DFT-r2SCAN predicts that wurtzite boron antimonide (remark: doubtful: it includes the strain energy of another functional's geometry) has an energy of formation of 0.30 eV per atom.
WC gives Mg₂HfSiO₆ [No. 9] (remark: doubtful: it includes the strain energy of another functional's geometry) an energy of formation of -2.99 eV per atom.
DFT-PBE predicts that MoVS₄ [No. 187] (remark: doubtful: it includes the strain energy of another functional's geometry) has an energy of formation of -0.88 eV per atom.
SevenNet-0 (machine-learned potential) gives MoVN₂ [No. 123] an energy of formation of -0.58 eV per atom.
PET-OMAD-S+D3(BJ) (machine-learned potential) gives In₄Ga₃As₇ [No. 160] (R3m order with 14% unlike pairs) an energy of formation of -0.16 eV per atom.
DFT (LDA) gives ZrPtS2Se2 [P2/m] an energy of formation of -0.95 eV per atom.
PBEsol+D3 gives ordered In₀.₅Al₀.₅P₀.₅Sb₀.₅ [No. 115] (remark: doubtful: it includes the strain energy of another functional's geometry) an energy of formation of -0.17 eV per atom.
DFT-r2SCAN gives Nb₂CrN₃ [No. 187] an energy of formation of -0.98 eV per atom.
DFT-PBEsol gives SrAl₂SnO₆ [No. 121] an energy of formation of -2.58 eV per atom.
DFT-PBE predicts that MnHgSe2 [R3m] (remark: not the ground state) has an energy of formation of -0.29 eV per atom.
DFT-r2SCAN gives Y₃CdAlS₇ [No. 173] (remark: doubtful: it includes the strain energy of another functional's geometry) an energy of formation of -1.86 eV per atom.
MACE-MPA-0 (machine-learned potential) predicts that SnMoS₂Te₂ [No. 156] (remark: doubtful: it includes the strain energy of another functional's geometry) has an energy of formation of -0.19 eV per atom.